DFT results

AsSe₂ in No. 5, Se-site P, Wyckoff site 4c, atomic coordinates 0.03, 0.28, 0.93 | r2SCAN+rVV10 with HSE06 band edges | ε(+/-) − Ev: 0.44 eV | Ec − ε(+/-): 1.32 eV
Sm₃InS₆ in No. 58, (110) surface, InS₂ (out of In₂S₂) termination above S, from the bulk band edges | HSE06 (remark: 4f levels left out) | ionisation energy: 6.6 eV
YAg₃P₂S₈ in No. 15 | r²SCAN | formation enthalpy: -0.7 eV atom⁻¹
CuGa(Te₁₋ₓSeₓ)₂ (x = 0.25) in No. 122, statistically disordered mixed crystal | HSE06 | theoretical band gap with SOC: 1.05 eV | theoretical band-gap bowing: 1.10 eV
BaNi₂Si in No. 59, (011) surface, Ba termination above Ni | r²SCAN | vacuum work function: 2.6 eV
RbSm₃F₁₀ in No. 225, (111) surface, 3 F termination above 3 F and RbSm₃ | r²SCAN (remark: 4f levels left out) | tensile surface stress τ averaged over in-plane directions: 1.7 N/m
aluminum nitride (AlN) in No. 136, N-on-Al antisite | HSE06 | ε(-/2-) − Ev: 3.11 eV | Ec − ε(-/2-): 2.10 eV | ε(2-/3-) − Ev: 4.11 eV | Ec − ε(2-/3-): 1.10 eV | ε(3-/4-) − Ev: 4.26 eV | Ec − ε(3-/4-): 0.95 eV
LiCaSb in No. 62, (001) surface, Ca termination above Sb, from the bulk band edges | HSE06 | ionisation energy: 2.7 eV
4H-silicon carbide, complex formed by C-site P and F in an interstitial position | HSE06 (remark: P_C–F_i(+2) is lower with its parts further apart; shallow levels aren't counted) | most positive stable charge state: 2 e
ScAl₃C₃ in No. 194, (0001) surface, half a layer of Sc termination above C | r²SCAN | vacuum work function: 2.0 eV
ZrIn₃ in No. 139, single germanium impurity atom | r²SCAN (remark: it replaces In) | solution energy at the solubility limit: 0.36 eV | relaxation volume ΔV_rel: -6.9 Å³ per solute atom
VNiGe in No. 62, (100) surface, V termination above Ni | r²SCAN | surface energy per unit area: 2.1 J/m²
Ba₂VN₃ in No. 64, vacant vanadium site | HSE06 | ε(3+/+) − Ev: 0.69 eV | Ec − ε(3+/+): 1.71 eV | ε(+/0) − Ev: 1.64 eV | Ec − ε(+/0): 0.76 eV
GdₓEr₁₋ₓPdSi (x = 0.5) in No. 59, statistically disordered mixed crystal | r²SCAN | mean magnitude of ms(Gd) within atomic spheres, neglecting the 4f moments on Er: 7.06 Bohr magnetons
Sr₂Ru₂Ge₂N in No. 12, (100) surface, half a layer of N termination above Sr | r²SCAN | vacuum work function: 2.4 eV
calcium metaphosphate (CaP₂O₆) in No. 14, (001) surface, O termination above PO₂ and O | r²SCAN | occupied surface-state energy relative to the VBM: 1.28 eV | tensile surface stress τ averaged over in-plane directions: 0.5 N/m
CoRh4Ga3 in Pmmm, (010) surface, ending in Rh2Ga2 over CoRh2Ga and, on the other side, ending in CoRh2Ga over Rh2Ga2 | r²SCAN | surface energy averaged over both terminations: 1.76 J/m² | average of the principal surface stresses (mean of both faces, tension positive): 3.3 N/m
Sr2Bi3 in Pnna, (010) surface, ending in half a plane of SrBi over Bi | r2SCAN+rVV10 | tensile surface stress τ averaged over in-plane directions: 0.5 N/m
Ba₂BN₂F in No. 62, vacant B site | HSE06 | ε(3+/2+) − Ev: 0.02 eV | Ec − ε(3+/2+): 3.68 eV | ε(2+/+) − Ev: 1.22 eV | Ec − ε(2+/+): 2.47 eV | ε(+/0) − Ev: 2.49 eV | Ec − ε(+/0): 1.20 eV
C₄H₈BF₄LiO in No. 14 | HSE06 | theoretical single-layer band gap: 7.02 eV
NaAu(CN₃S₂)₂·3H₂O in No. 2, (010) surface, H termination above H and O, from the bulk band edges | r2SCAN+rVV10 | ionisation energy: 5.5 eV
diantimony pentoxide (Sb₂O₅) in No. 15, (20-1) surface, O (out of 3 O) termination above half a layer of Sb, O, 2 O (out of 3 O) and O | r²SCAN (remark: The electron affinity lies outside the usual range, so it may be wrong) | occupied surface-state energy relative to the VBM: 1.36 eV | tensile surface stress τ averaged over in-plane directions: -1.2 N/m
La₃Mn₄Sn₄ in No. 71, (100) surface, La₃Mn₄Sn₄ termination above La₃Mn₄Sn₄ | r²SCAN | surface energy per unit area: 1.2 J/m²
hafnium dioxide (HfO₂) in No. 29, complex formed by Hf-site Mg and Hf-site Mg | HSE06 (remark: Mg_Hf–Mg_Hf(-4) may not be converged) | metastable ε(3-/4-) − Ev: 1.83 eV | metastable Ec − ε(3-/4-): 4.25 eV